Computed values

The (110) face of Mg3IrAu2 in #123 (8.8 Å film) was studied in PET-OMat-S (machine-learned potential), where its surface energy σ equals 1.12 J/m^2.

HfSc2Ru2Ga in #139 was studied in rev-vdW-DF2 (remark: doubtful: it includes the strain energy of another functional's geometry), where its ΔEf equals -0.66 eV/atom.

A W_Al center in rhombohedral perovskite lanthanum aluminum oxide (1 in 8) was studied in LDA, where its cell spin magnetic moment equals 3.004 μ_B.

The (110) face of TiMo3 in #225 (6.6 Å film) was studied in SCAN+rVV10, where its density of states N(E) averaged over approximately EF ± 0.2 eV equals 1.113 states/eV per atom.